Computed values

formula & symmetry & functional & elastic stiffness c44 [GPa] & maximum zone-centre phonon frequency ω$_{max}$ of the modelled cell [cm-1] & polycrystalline Poisson's ratio ν (Hill average) & polycrystalline longitudinal sound velocity [km/s] & polycrystalline shear wave velocity [km/s] & Debye characteristic temperature from elastic data [K] \\
\hline
AlBiSc$_2$O$_6$ & R-3 & MACE-MPA-0 (machine-learned potential) & 49.30 & 616.6 & 0.301 & 6.452 & 3.444 & 491.6 \\